1. C2Cr2MoNb (P4mm, No. 99): DFT (r2SCAN) bulk modulus B 280 GPa